DFT results

[rigid-ion Morse (force field)] fluorite zirconium(IV) oxide: energy relative to the P42/nmc phase = 0.000 meV per atom